First-principles data

According to r²SCAN+rVV10//rev-vdW-DF2, the H-transfer step from adsorbed HN(CH3)2 to the Mo(110) surface, HN(CH3)2* → N(CH3)2* + H* (remark: the same calculation in rev-vdW-DF2 missed its lab check) has an ETS − EIS, with the adsorbed reactant as initial state of 0.85 eV and an ETS relative to the gas-phase reactant of -0.59 eV. According to PBE0-D3(BJ)//ωB97X-D3(BJ), the gas-phase ion-pair formation e⁻ + SbH2(NMe2) → SbH2⁻ + NMe2⁺ + e⁻ (remark: not checked against measurements; a ground state's spin is unsure; the ion is taken intact, though it has a lower isomer) has a thermochemical threshold at 0 K of 9.32 eV. At the PBE0-D3(BJ) level, the gas-phase reaction Li(hfac) + H2O → Li(OH) + Hhfac (hfac: hexafluoroacetylacetonato) (remark: not checked against measurements) shows a 298 K reaction enthalpy of 182.8 kJ/mol and an entropy of reaction, ΔS_rxn (T = 298 K, P = 1 bar) of 14 J/(mol K). At the rev-vdW-DF2//r²SCAN+rVV10 level, AlCl3 adsorbed on a full inhibitor layer of aniline (bound by aniline → C6H6N* + ½ H2; 1.9 per nm²) on clean Ru(0001) surface (supercell area of 1.57 nm²) (remark: not checked against measurements) shows an energy change on adsorption of the intact molecule (negative if bound) of -2.47 eV. According to LAK on r²SCAN geometries, a Zn atom (bonded to 4 O; to 5 O without the defect; 2.81 Å from the defect) at interstitial H (charge -1; as H on metal; nearest metals Ga at 1.7 Å, In at 2.1 Å, In at 2.4 Å, Zn at 2.8 Å and In at 3.0 Å) in amorphous In-Ga-Zn oxide (In:Ga:Zn = 1:2:1) (remark: such values missed their lab check; a learned potential made the glass; usually not the lowest form at this charge; includes a lasting rearrangement of the glass) has a ⁶⁷Zn quadrupolar coupling constant C_Q of 18.5 MHz. At the r²SCAN on r²SCAN+rVV10 geometries level, reacted hexafluoroacetylacetone (enol) (split into C5HF6O2 (with no bond to the surface) and H (on O)) on hydroxylated α-Al2O3(0001) termination with 15.3 μ-OH/nm² (at a coverage of 0.73/nm²) (remark: other products may be lower) shows an adsorbate-induced VL shift vs. the surface before adsorption of 1.00 eV. At the RPBE level, Mg at the Cu(111)/bcc Ta(110) coincidence interface (Γ = 1/0.78 atoms/nm², 14:10 interface supercell, twisted by 10.2°, Ta lattice strained 3.1% and -2.7%) (remark: the same calculation in r2SCAN missed its lab check; an idealized interface, with no sites tried inside the Ta; the conductor would break within itself first) shows a change in Griffith work of interfacial separation per solute atom (Rice-Wang, negative if embrittling), solute on the tantalum fracture surface of 0.10 eV. At the DLPNO-CCSD(T)/CBS//B3LYP-D4 plus ωB97M-V/SMD solvation level, the HF + GeF(SiH3)3 reaction yielding GeF2(SiH3)2 + SiH4 in water (1 mol dm⁻³ in pure water, undissociated forms, no explicit solvent) (remark: checked against only a few measurements; the continuum hydrates HF too weakly) shows a ΔG at 25 °C of -42.5 kJ/mol. At the PBEsol on r²SCAN geometries level, interstitially incorporated Cu in amorphous Ru70Ta30 (initial guess: largest voids, structure relaxed, mean across sites) (remark: the same calculation in r2SCAN missed its lab check; a learned potential made the glass; single hops understate the barrier to diffusion) shows a migration barrier of the lowest-energy single hop, relative to its starting site of 1.43 eV. At the DFT-HSE06 level, Cl occupying the oxygen site in underdense a-InGaZnO4 (ρ = 4.75 g cm⁻³) (n-type limit (EF at the CBM), chemical potentials set by ½Cl2 and ½O2, original first shell of the O site: Ga at 1.81 Å, In at 2.05 and 2.21 Å) (remark: a learned potential made the glass; not checked against measurements; one site in one model; may include the glass's own relaxation) shows a formation energy in charge state +1 of 1.56 eV. At the PBEsol (partly with r²SCAN force constants) + T-matrix and Boltzmann transport level, a Ru-on-C substitution (RuC) in 4H-SiC (4H polytype, quasi-cubic C site, charge q = 0, defect density 1 × 10²⁰ cm⁻³, orientation-averaged) (remark: the same calculation in r2SCAN missed its lab check; from a small supercell, whose images affect the defect strongly) shows a κ_lat at 300 K with boundary scattering (L = 20 nm) of 23.9 W/m·K, a κ_lat at 300 K with boundary scattering (L = 100 nm) of 51.2 W/m·K and a κ_lat at 300 K with boundary scattering (L = 1000 nm) of 88.2 W/m·K. According to DFT-r2SCAN, an O atom (bonded to 3 In and 1 Zn; 3.88 Å from the defect) at an O vacancy holding one H (charge +1; as H on metal; the missing O was bonded to 4 In; nearest metals In at 2.2 Å, In at 2.3 Å, In at 2.5 Å, In at 2.7 Å and Zn at 2.9 Å) in amorphous ternary oxide containing indium and zinc in a mole ratio of 5 to 1 (remark: not checked against measurements; a learned potential made the glass; without the cell's charged background, about 0.2 eV higher per unit of positive charge; with the core hole its sign may differ) has an initial-state O 1s core-level binding energy shift relative to the O average in the defect-free film of 0.20 eV and a defect-induced initial-state shift in the O 1s binding energy of the same atom of 0.05 eV. According to rev-vdW-DF2, W in place of one Ti atom 0.2 Å below the TiN(100) surface has a vertical position of W above the clean surface's outermost atoms of -0.23 Å, a deviation of the tungsten atom from the regular lattice position of 0.06 Å, a shortest W–N distance of 1.98 Å, a W Bader charge of 1.64 e and a maximum host-atom displacement Δr_max of 0.07 Å. At the r²SCAN+rVV10 level, a single Cu adatom on the Co(0001) surface whose outermost layer is one-quarter Ag (remark: not checked against measurements; the added element's arrangement is assumed) shows an activation energy for adatom hopping along the easiest direction of 0.438 eV. At the RPBE//r²SCAN+rVV10 level, the etch step (*O)SiF3 + H2O(g) → *OH + SiF3(OH)(g) (H2O breaking the last Si-O back bond; once the site has reacted with 2 HF) on amorphous SiO2 with 4.1 OH per nm² (at a site where one Si atom starts bonded to F at 1.56, F at 1.57, F at 1.57, O at 1.60 Å, 1.45 nm² cell) (remark: r2SCAN+rVV10 missed its lab check on barriers; one patch of a glass that a learned potential made; one site of one small amorphous model; the surface is metastable, as it has a lower form) shows an energy barrier from the adsorbed state of 1.16 eV, an energy of the TS referenced to the separated reactants of 1.14 eV and a reverse reaction barrier with the products still adsorbed of 1.15 eV. At the r²SCAN+rVV10 level, rutile TiO2 with 2 Al for Ti and 1 O vacancy in 8 formula units (lowest arrangement found, (110) film clamped to the lattice of RuO2, space group Cm) (remark: not checked against measurements) shows an avg. bond distance for Al of 1.886 Å, a shortest bond distance involving aluminum of 1.804 Å, an ECoN(Al) of 5.4, a Δr_max(Al) from the ideal site of 0.32 Å, an avg. bond distance for Ti of 1.931 Å and a shortest bond distance involving titanium of 1.776 Å. According to r²SCAN + spin-orbit coupling, CrB-type YGe (Cmcm) (r2SCAN structure, axes c < a < b) has a vF (Fermi-surface average) of 5.57 ×10⁵ m/s. According to RPBE//rev-vdW-DF2, HCOOH* → HCOO* + H* on Rh(111) precovered with 6.0 Cl/nm² (A = 1.01 nm²) has a transition-state energy relative to the separately adsorbed products of 0.60 eV and an ETS(covered) − ETS(clean), both relative to the gas phase of 0.40 eV. According to r²SCAN+rVV10, polar orthorhombic (Pca21) ZrO2 with Ti on 6.25% of the cation sites (ε = 0% (biaxial), (001) film, Zr30Ti2O64 SQS supercell, uniform P reversal along the tetragonal-mediated path) has a mean displacement of the anion sublattice relative to the cation sublattice of 0.560 Å and an effective charge per anion over the polarisation reversal path of -1.97 e. According to rev-vdW-DF2, the surface reaction Si3H8* + Cl* ⟶ SiH3SiH2SiH2* + HCl* on the Ni/Si-terminated NiSi(111) slab (remark: not checked against measurements) has a reaction energy at infinite separation of the adsorbed species of 0.66 eV. According to harmonic transition-state theory on r²SCAN+rVV10//rev-vdW-DF2, the H-transfer step from adsorbed CH3NCHO to the Cu(111) surface, CH3NCHO* → CH3NCO* + H* (remark: the same calculation in rev-vdW-DF2 missed its lab check on barriers) has a log10 of the rate constant of the forward reaction in s⁻¹ at 200 °C of 0.8, a log10 of the rate constant of the forward reaction in s⁻¹ at 300 °C of 3.0, a log10 of the rate constant of the forward reaction in s⁻¹ at 400 °C of 4.5 and a log10 kb (s⁻¹ per site, unit coverages) at 300 °C of 8.6. At the r²SCAN+rVV10//rev-vdW-DF2 level, the transformation of surface-bound Mo(NH2)F3 into surface-bound Mo(HF)(NH)F2 on the Mo/N-terminated (001) facet of β-phase Mo2N (remark: this method puts whole depositions too far uphill; may include the slab's own magnetism) shows a reaction energy at infinite separation of the adsorbed species of 2.48 eV. According to r²SCAN+rVV10, free-standing 2H-MoSe2 monolayer with Zr at the Mo site has a thermodynamically stable charge state with the Fermi level at mid-gap of -1 e. At the ωB97X-D3(BJ) level, the transition state of the gas-phase protolysis Al(CH3)3 + HN(CH3)2 → Al(N(CH3)2)(CH3)2 + CH4 (singlet path) shows an interatomic distance R(H-C) of the incipient bond of 1.41 Å and a MBO of the forming H–C bond of 0.48. According to ωB97M-V without VV10//ωB97X-D3(BJ), gaseous Mo(CO)4(PMe3) (name: tetracarbonyl(trimethylphosphine)molybdenum) has a permanent dipole moment (PDM) of 6.13 D. At the r²SCAN+rVV10 level, a surface Si atom (bonded to 3 Co and 2 Si, and to N of the adsorbate; 0.1 Å above the adsorbate-free surface's top heavy atom; one of 3 alike) beside intact adsorbed Zr(NMe2)4 on clean Si-Co-Si trilayer-terminated CoSi2(111) (at a coverage of 0.91/nm²) shows a smallest bonded Si–Co distance of 2.26 Å, a longest Si–Co bond length of 2.30 Å, a shortest Si–Si bond length of 2.58 Å, a max. Si-Si bond distance of 2.60 Å and a substrate–adsorbate bond distance d(Si–N) of 1.86 Å. According to PBE0-D3(BJ), the gas-phase reaction Al(SiMe3)Cl2 → AlCl2 + SiMe3 has a r(Al-Si), leaving ligand, reactant geometry of 2.447 Å, a total Mayer-Wiberg bond order to the leaving ligand of 0.89, a relaxed stretching force constant of the bond being broken of 131 N/m, a q_Bader(LG), reactant (LG = leaving group) of -0.46 e and a De to unrelaxed fragments of 296 kJ/mol. At the LAK on r²SCAN geometries level, an In atom (bonded to 5 O; 2.98 Å from the defect) at interstitial H (charge +1; as a hydroxyl; nearest metals In at 2.5 Å, In at 2.7 Å, Zn at 2.8 Å, In at 2.9 Å and In at 3.0 Å) in non-crystalline In–Ga–Zn oxide with [In]:[Ga]:[Zn] = 5:1:3 (remark: such values missed their lab check, which had only other elements; a learned potential made the glass) shows a quadrupole coupling constant C_Q of ¹¹⁵In of -147 MHz. At the DFT-HSE06 level, an O vacancy near the interface of orthorhombic Hf0.5Zr0.5O2(100) on amorphous SiO2 (4.5 Å into the orthorhombic Hf0.5Zr0.5O2 from interface 1, at a site bonded to 2 Hf + 1 Zr) (remark: one site in one model; this method missed its lab check) shows a vertical level above valence band of orthorhombic Hf0.5Zr0.5O2 (charge +1 to 0) of 5.12 eV, a relaxation energy after the vertical transition from charge +1 to 0 of 0.92 eV, a vertical level above valence band of orthorhombic Hf0.5Zr0.5O2 (charge 0 to +1) of 3.19 eV, a relaxation energy after the vertical transition from charge 0 to +1 of 1.01 eV and a ΔQ (+1/0) of 3.6 amu^½ Å. According to HSE06 (relaxed in HSE06), hydrogen interstitial defect in a-In-Zn-O, In/Zn = 1/1 (electron chemical potential at the CBM, ½H2 as the reservoir) (remark: a learned potential made the glass; not checked against measurements) has a formation energy standard deviation among defect sites, charge +1 of 0.18 eV. At the PBEsol on r²SCAN+rVV10 geometries level, a shorted capacitor of tetragonal (P4mm) BaTiO3 (001) between SrO-ended SrRuO3(001) electrodes (21 cation planes thick, ending in TiO2, cubic perovskite SrRuO3 strained to fit the film, abrupt single-domain model) (remark: not checked against measurements; a band edge may be pinned at the Fermi level) shows an Ez in the film (+z along the out-of-plane polarization) of -1.9 MV/cm. At the DFT-r2SCAN level, an In atom (neighbours O at 2.14, 2.18, 2.19, 2.22, 2.24 and 2.38 Å; nearest metal Zn at 3.00 Å; 4.98 Å from the defect) at an O vacancy (charge +1; the missing O was bonded to 2 In and 1 Ga; nearest metals In at 1.5 Å, Ga at 2.6 Å, In at 2.7 Å, Zn at 3.2 Å and In at 4.7 Å) in non-crystalline In–Ga–Zn oxide with [In]:[Ga]:[Zn] = 4:1:1 (remark: a learned potential made the glass; this form is never the stable one in HSE06) shows a s-orbital spin population in the atom's PAW sphere of 0.002 electrons, a p-projected spin density integrated over the atomic PAW sphere of 0.002 electrons and a d contribution to the atomic spin moment inside the PAW sphere of 0.001 electrons.